Computed values

When a neutral W vacancy (14-fold site) in HfTa5W6 (space group C2/m) (24-atom cell, from the pure elements) is calculated with HSE06 hybrid DFT (remark: doubtful: it includes the strain energy of another functional's geometry), the energy of formation is 3.02 eV.
When CsRbLi2Br4 (space group #44) is calculated with GGA-PBEsol, the average high-frequency dielectric constant is 2.859 and the mean long-wavelength refractive index is 1.691.
We ran DFT-LDA on a (100)-oriented film of MoAlSb (about 9 Å thick) and found that its density of states N(E) averaged over approximately EF ± 0.2 eV is 0.796 states/eV per atom.
When Nb3PtS8 (space group #164) is calculated with HSE06+D3(BJ), the elastic stiffness constant C33 is 57.88 GPa, the elastic stiffness constant C44 is 24.13 GPa, the highest Gamma-point phonon wavenumber of the calculated cell is 405.8 1/cm and the Hill-averaged Poisson ratio is 0.246.
When V6Mo2Mn (space group #12) is calculated with MACE-MPA-0 (machine-learned potential), the ΔEf is -0.10 eV per atom.
When IrWO5 (space group #38) is calculated with r2SCAN meta-GGA, the density of states N(E) averaged over approximately EF ± 0.4 eV is 0.252 states/eV per atom.
We ran r2SCAN meta-GGA on HfZr3O (space group #166) and found that its density of states N(E) averaged over approximately EF ± 0.4 eV is 0.747 states/eV per atom.
When a C atom occupying an O lattice site (C_O) (next to 3 Al) in calcium titanate-type MgAl2O4 (1 in 24) is calculated with mTASK, the M_tot per cell is 1.99 μ_B and the largest on-site spin moment is 0.814 μ_B.
We ran r2SCAN meta-GGA on the (100) surface plane of HfIrGe (space group #62) (12.9 Å film) and found that its density of states N(E) averaged over approximately EF ± 0.2 eV is 0.345 states/eV per atom.
We ran HSE06 hybrid DFT on the (10-11) surface plane of Ta7Cr6 (space group #166) (8.4 Å film) and found that its workfunction is 4.05 eV.
We ran MACE-MPA-0+D3(BJ) (machine-learned potential) on Sb substituting for P in Al4PAs3 (space group I-42m) (1 in 5) and found that its substitutional energy is 1.21 eV.
We ran GGA-PBEsol on Nb substituting for Mo (next to 4 Mo, 2 Ta and 2 W) in Ta2W3Mo3 (space group Pmm2) (1 in 12) and found that its substitutional energy is -0.09 eV.
We ran MACE-MPA-0 (machine-learned potential) on the (110) surface plane of PdNi2Sn4 (space group #12) (7.8 Å film) and found that its surface energy γ is 0.89 J/m2.
When an atomically thin sheet of W2S2SeTe (space group #8) (2 layers) is calculated with r2SCAN meta-GGA, the directional harmonic mean hole mass ⟨1/mh*⟩⁻¹ is 2.201 m_0.
When the (10-10) surface plane of Hf6PtSe2 (space group #189) (6.4 Å film) is calculated with r2SCAN+SOC, the density of states N(E) averaged over approximately EF ± 0.2 eV is 0.951 states/eV per atom.
We ran r2SCAN+rVV10 on the (100) surface plane of ZrMoGe (space group #62) (14.0 Å film) and found that its workfunction is 3.15 eV.
When an atomically thin sheet of Zr2TiS6 (space group #12) (2 layers) is calculated with r2SCAN+D3(BJ), the electron affinity (EA) is 5.65 eV.
We ran r2SCAN meta-GGA on a neutral vacancy on the Ba sublattice (V_Ba) in monoclinic Ba2CoSi2O7 (24-atom cell) and found that its M_tot per cell is 8 μ_B and its largest on-site spin moment is 2.947 μ_B.
We ran GGA-PBEsol on LaFe2AlO6 (space group #44) (remark: doubtful) and found that its cell volume per atom is 10.2 Å³/atom.
When a neutral vacancy on the Cu sublattice (V_Cu) (4-fold site) in Cu7BiO12 (space group #204) (40-atom cell, from the pure elements) is calculated with DFT-LDA (remark: doubtful: it includes the strain energy of another functional's geometry), the energy of formation is 5.00 eV.
When SrCaMg2Ag4 (space group Pmm2) is calculated with LAK, the calculated electronic band gap is 0.00 eV.
We ran GGA-PBEsol on MoCo3Si3Ge (space group #1) and found that its density of states N(E) averaged over approximately EF ± 0.4 eV is 0.787 states/eV per atom and its ΔE_mix vs. R3 MoCo3Si4 and R3 MoCo3Ge4 is 16.36 meV atom⁻¹.
When the (010) surface plane of Sr2MgSb2 (space group #36) (8.8 Å film) is calculated with GGA-PBEsol, the surface energy γ is 0.62 J/m2.
We ran BLYP on Ru substituting for Ir in IrGe4 (space group P3121) (1 in 6) and found that its density of states N(E) averaged over approximately EF ± 0.4 eV is 0.266 states/eV per atom.
When the (11-20) surface of Ba4N2HBr (space group R-3m) (8.0 Å film) is calculated with HISS, the VBM depth below vacuum is 2.69 eV.
When I substituting for Se in Nb3MnSe6 (space group P6322) (1 in 24) is calculated with r2SCAN+rVV10, the density of states N(E) averaged over approximately EF ± 0.4 eV is 0.335 states/eV per atom, the spin polarization near EF is 37.25 %, the M_tot per cell is 18.1 μ_B and the largest on-site spin moment is 4.345 μ_B.
When a S atom occupying an As lattice site (S_As) (site 1 of 2) in ordered GaAs0.75Sb0.25 (space group #20) (1 in 12) is calculated with r2SCAN meta-GGA, the a-axis lattice constant is 11.61 Å, the lattice parameter b is 11.58 Å, the lattice parameter c is 5.791 Å, the average of the 4 shortest interatomic distances from the doping site is 2.505 Å and the volume change per atom is 0.587 %.
We ran r2SCAN meta-GGA on the (001) surface plane of ZrFe4Si2 (space group #136) (7.3 Å film) and found that its surface energy γ is 2.29 J/m2.
We ran r2SCAN meta-GGA on the (100) surface plane of AuAsTe (space group #12) (5.7 Å film) and found that its surface energy γ is 0.23 J/m2.
When an atomically thin sheet of ZrV2SnSe8 (space group #5) (1 layer) is calculated with rVV10, the cleavage energy is 0.43 J/m2.
When a neutral As-on-N antisite defect (As_N) in In3GaN2As2 (space group #35) (32-atom cell, from the pure elements) is calculated with DFT-LDA (remark: doubtful: it includes the strain energy of another functional's geometry), the energy of formation is -0.81 eV.
When Ta5Mo (space group P4/mmm) is calculated with PET-OMat-S (machine-learned potential), the K0 is 196 GPa.